ScPtZn (Cmcm) by DFT-r2SCAN → mean Bader basin volume (Sc) 10.8 Å³, mean Bader basin volume (Pt) 26.0 Å³, mean Bader basin volume (Zn) 14.5 Å³
monoclinic Nb2TlPS10 (Pc) by r2SCAN+rVV10 → band centre from the valence band top (filled shells, S 3p) -3.66 eV
rhombohedral Cs4GeCl6 (R-3c) by r2SCAN+rVV10 → nearest neighbours (Ge–Cl) 2.71 Å, nearest neighbours (Cs–Cl) 3.37 Å
tetragonal SnCrPdO6 (P42nm) by DFT-r2SCAN → mean Bader charge (Pd) 1.59 e, mean Bader charge (Cr) 2.11 e, mean Bader charge (Sn) 2.62 e, mean Bader charge (O) -1.05 e